Within r²SCAN+U, monoclinic Fe4MgNiO8 (space group C2/m) is found to have a band gap pressure coefficient of -9.6 meV/GPa, a computed V(dE_g/dV) of 1.84 eV, a logarithmic volume derivative of the magnetic moment of 0.14 and a hydrostatic bulk modulus of 191 GPa.
MgHfMoO6 (space group P42nm) was studied in r2SCAN, where its band gap pressure coefficient equals 13.3 meV/GPa, its computed V(dE_g/dV) equals -2.39 eV, its computed hydrostatic deformation potential of the lowest direct gap (dE/d ln V) equals -2.71 eV and its hydrostatic bulk modulus equals 180 GPa.
Within r²SCAN+rVV10, monoclinic C8H18Cl2Cu2S2 (space group P2_1/c) is found to have a band gap pressure coefficient of 45.0 meV/GPa, a computed V(dE_g/dV) of -1.23 eV, a computed hydrostatic deformation potential of the lowest direct gap (dE/d ln V) of -1.40 eV and a hydrostatic bulk modulus of 27.4 GPa.
Within r2SCAN, monoclinic CaMgO6Si2 (space group C2/c) is found to have a band gap pressure coefficient of 27.3 meV/GPa, a computed V(dE_g/dV) of -2.08 eV and a hydrostatic bulk modulus of 76.1 GPa. In experiments on it, the bulk modulus is 113 GPa (diopside, single crystal, isothermal, static compression).